DFT results

Compound & Space group & Case & Theory & Result \\
\hline
yttrium scandium indium telluride YSc$_{2}$In$_{3}$Te$_{6}$ & C2/m & I substituting for Te (site 1 of 2), 1 in 18 & r2SCAN & lattice constant a 7.455 Å; lattice constant b 12.84 Å; lattice constant c 8.417 Å; mean distance from the doped site to its 6 nearest neighbours 3.346 Å; change in volume per atom 0.865 % \\
Sc3Co2In4 & P-6 & Fe substituting for Co (6-fold site), 1 in 6 & r2SCAN & lattice constant a 7.696 Å; lattice constant c 3.386 Å; mean distance from the doped site to its 6 nearest neighbours 2.671 Å; change in volume per atom 0.923 % \\
Fe3Co4Ge2 & P-3m1 & - & r2SCAN & lattice constant a 4.019 Å; lattice constant c 7.474 Å; density 8.713 g/cm³; mean distance to the nearest neighbour 2.454 Å; shortest distance between two atoms 2.448 Å \\
hafnium nitride Hf$_{4}$N$_{3}$ & R3m & H substituting for N (site 2 of 3), 8.33% H & PBEsol & lattice constant a 3.166 Å; lattice constant c 31.23 Å; mean distance from the doped site to its 6 nearest neighbours 2.279 Å; change in volume per atom -0.074 % \\
mercury tungsten oxide HgWO$_{4}$ & C2/c & N substituting for O (4-fold site), 1 in 16 & r2SCAN & lattice constant a 11.39 Å; lattice constant b 6.093 Å; lattice constant c 5.161 Å; mean distance from the doped site to its 4 nearest neighbours 2.173 Å; change in volume per atom 1.075 % \\
Fe-Ni compound Fe$_{2}$Ni$_{7}$ & P$\bar{6}$2m & - & PBEsol & lattice constant a 6.745 Å; lattice constant c 2.432 Å \\
Cr-Pt compound CrPt$_{7}$ & Fm$\bar{3}$m & - & r2SCAN & lattice constant a 7.850 Å \\
MoSi2-type Ti2Pd & I4/mmm & Zr substituting for Ti, 1 in 18 & r2SCAN & lattice constant a 3.117 Å; lattice constant c 9.986 Å; mean distance from the doped site to its 14 nearest neighbours 2.985 Å; change in volume per atom 1.489 % \\